Simulation summary

compound, space group, system, theory, result
trigonal Sr5Bi2Te2Se6, No. 164, "light: sun, lifetime: 1, gap: G0W0, bands: semilocal", "a photovoltaic cell's simulation (drift-diffusion, with G0W0's gap and AMSET on r2SCAN's bands)", cell efficiency in sunlight 2.58 %; open-circuit voltage in sunlight 0.17 V; short-circuit current per watt in sunlight 301 mA/W; fill factor in sunlight 49 %
tetragonal Ba2AgInP2F2, No. 115, -, "a photovoltaic cell's simulation (drift-diffusion, with HSE06's gap and AMSET on r2SCAN's bands)", cell efficiency in sunlight 5.9 %; fill factor in sunlight 58 %; short-circuit current per watt in sunlight 340 mA/W; open-circuit voltage in sunlight 0.30 V
triclinic ordered GeSe0.5S0.5, No. 2, "light: sun, lifetime: 1, gap: HSE06, bands: semilocal", "a photovoltaic cell's simulation (drift-diffusion, with HSE06's gap and AMSET on r2SCAN's bands)", cell efficiency in sunlight 11.3 %; open-circuit voltage in sunlight 0.78 V; short-circuit current per watt in sunlight 187 mA/W; fill factor in sunlight 77 %
rutile TiO2, No. 136, "light: sun, lifetime: 1, gap: HSE06, bands: semilocal", "a photovoltaic cell's simulation (drift-diffusion, with HSE06's gap and AMSET on r2SCAN+U's bands)", cell efficiency in sunlight 0.411 %; open-circuit voltage in sunlight 2.28 V; short-circuit current per watt in sunlight 3 mA/W; fill factor in sunlight 65 %
CdAlSbS, R3m, "light: sun, lifetime: 1, gap: G0W0, bands: semilocal", "a photovoltaic cell's simulation (drift-diffusion, with G0W0's gap and AMSET on r2SCAN's bands)", cell efficiency in sunlight 10.6 %; open-circuit voltage in sunlight 0.45 V; short-circuit current per watt in sunlight 350 mA/W; fill factor in sunlight 68 %
monoclinic ZrS3, No. 11, -, "a photovoltaic cell's simulation (drift-diffusion, with HSE06's gap and AMSET on r2SCAN's bands)", cell efficiency in sunlight 8.5 %; fill factor in sunlight 79 %; short-circuit current per watt in sunlight 95 mA/W; open-circuit voltage in sunlight 1.15 V
trigonal Sr5Bi2Te2S6, No. 164, "light: sun, lifetime: 1, gap: G0W0, bands: semilocal", "a photovoltaic cell's simulation (drift-diffusion, with G0W0's gap and AMSET on r2SCAN's bands)", cell efficiency in sunlight 6.62 %; open-circuit voltage in sunlight 0.34 V; short-circuit current per watt in sunlight 309 mA/W; fill factor in sunlight 63 %
trigonal BaCd2P2, No. 164, "light: sun, lifetime: 1, gap: HSE06, bands: semilocal", "a photovoltaic cell's simulation (drift-diffusion, with HSE06's gap and AMSET on r2SCAN's bands)", cell efficiency in sunlight 18.1 %; open-circuit voltage in sunlight 0.89 V; short-circuit current per watt in sunlight 253 mA/W; fill factor in sunlight 80 %
trigonal Ba5Bi2Te2S6, No. 164, -, "a photovoltaic cell's simulation (drift-diffusion, with HSE06's gap and AMSET on r2SCAN's bands)", cell efficiency in sunlight 0 %
orthorhombic LaIrO3, No. 62, -, "a photovoltaic cell's simulation (drift-diffusion, with HSE06's gap and AMSET on r2SCAN's bands)", cell efficiency in sunlight 6.25 %; fill factor in sunlight 83 %; short-circuit current per watt in sunlight 53 mA/W; open-circuit voltage in sunlight 1.41 V